Simulation summary

## (100)-oriented Mg₂Cd₃Te₅ surface in Imm2, no. 44, 4.6 Å thin film
HISS results
remark: doubtful: it includes the strain energy of another functional's geometry
γ_surf: 0.3 J/m^2